{"formula": "TiSTe", "sg": "R3̄m", "case": "ultrathin sheet, 1 layer", "xc": "HSE06+D3(BJ)", "remark": "doubtful", "work function Φ [eV]": 4.5}
{"formula": "La-Rh-Au compound La₂Rh₂Au", "sg": "Cmmm", "case": "(110) slab, 11.4 Å film", "xc": "HSE06 hybrid DFT", "work function Φ [eV]": 2.6}
{"formula": "tungsten nickel phosphide (W₂NiP₃)", "sg": "C2/m", "case": "(100) slab, 6.1 Å film", "xc": "rev-vdW-DF2", "work function Φ [eV]": 4.8}
{"formula": "strontium arsenide (Sr₂As)", "sg": "I4/mmm", "case": "(100) slab, 11.9 Å film", "xc": "r2SCAN meta-GGA", "work function Φ [eV]": 2.5}
{"formula": "CdI2-type HfTe₂", "case": "ultrathin sheet, 3 layers", "xc": "r2SCAN+D3(BJ)", "work function Φ [eV]": 4.8}
{"formula": "nickel silicide (Ni₅Si)", "sg": "Pmmn", "case": "(001) slab, 9.8 Å film", "xc": "HSE03", "remark": "doubtful: the cells may be in different spin or electronic states, so their differences needn't come from the stated change", "work function Φ [eV]": 4.2}
{"formula": "LuAg4", "sg": "I4/m", "case": "(100) surface, 9.9 Å film", "xc": "r2SCAN+SOC", "work function Φ [eV]": 4.1}
{"formula": "Pd-In compound Pd₂In", "sg": "Pnma", "case": "(001) slab, 4.1 Å film", "xc": "DFT (PBEsol)", "work function Φ [eV]": 4.5}
{"formula": "lanthanum palladium nickel antimonide (LaPdNiSb₂)", "sg": "P4/nmm", "case": "(100) slab, 4.6 Å film", "xc": "DFT (PBEsol)", "work function Φ [eV]": 4.2}
{"formula": "pyrite-type RhO₂", "case": "(111) slab, 8.3 Å film", "xc": "r2SCAN meta-GGA", "work function Φ [eV]": 6.7}
{"formula": "Rh-Au-Zn compound RhAu₂Zn₃", "sg": "P4/mmm", "case": "(110) slab, 4.3 Å film", "xc": "DFT-LDA", "work function Φ [eV]": 5.0}
{"formula": "Nb", "sg": "Fd3̄m", "case": "(111) slab, 11.0 Å film", "xc": "HSEsol", "work function Φ [eV]": 4.3, "observed": "Nb (bcc, Im-3m): work function = 4.36 eV (single crystal, (111) face)"}
{"formula": "Ba-Mg compound BaMg", "case": "(101) thin film, about 12 Å thick", "xc": "r2SCAN meta-GGA", "work function Φ [eV]": 2.4}
{"formula": "SrRhGa", "sg": "P4/nmm", "case": "(101) surface, 7.5 Å film", "xc": "r2SCAN meta-GGA", "work function Φ [eV]": 3.6}
{"formula": "indium selenide (InSe)", "case": "(001) thin film, about 9 Å thick", "xc": "r2SCAN meta-GGA", "remark": "doubtful", "work function Φ [eV]": 4.2}
{"formula": "Sc4RhPd2Au", "sg": "R-3m", "case": "(10-10) surface, 5.3 Å film", "xc": "DFT (PBEsol)", "work function Φ [eV]": 3.4}
{"formula": "hafnium zirconium copper silicide (HfZrCuSi₄)", "sg": "Cmcm", "case": "(001) slab, 5.5 Å film", "xc": "r2SCAN meta-GGA", "work function Φ [eV]": 4.4}
{"formula": "titanium rhodium arsenide (TiRhAs)", "case": "(110) thin film, about 8 Å thick (on the ordered crystal's own axes), with Sb for the outermost As", "xc": "r2SCAN meta-GGA", "work function Φ [eV]": 4.2}
{"formula": "Pd-Ag-Ga compound Pd₈AgGa₂", "sg": "C2/m", "case": "(110) slab, 3.8 Å film", "xc": "DFT (PBEsol)", "work function Φ [eV]": 5.0}
{"formula": "Mg13Mn", "sg": "C2/m", "case": "(100) surface, 12.3 Å film", "xc": "r2SCAN meta-GGA", "remark": "not the ground state", "work function Φ [eV]": 3.8}
{"formula": "Nb-W compound Nb₃W₄", "sg": "R3̄m", "case": "(101̄1) slab, 7.7 Å film", "xc": "mBEEF", "work function Φ [eV]": 4.2}
{"formula": "Mg-Sc-Rh-Zn compound MgScRhZn", "sg": "F4̄3m", "case": "(110) slab, 4.5 Å film", "xc": "DFT (PBEsol)", "work function Φ [eV]": 3.4}
{"formula": "Au-Cu compound Au₆Cu₇", "sg": "R3̄m", "case": "(101̄1) slab, 4.2 Å film", "xc": "HSE06 hybrid DFT", "work function Φ [eV]": 4.8}
{"formula": "Zr-W-Mo compound ZrW₄Mo₅", "sg": "P4/mmm", "case": "(101) slab, 6.2 Å film", "xc": "rev-vdW-DF2", "work function Φ [eV]": 3.8}